DFT results

Na2ZrS3 (C2/m) by B3LYP → calculated band gap 3.18 eV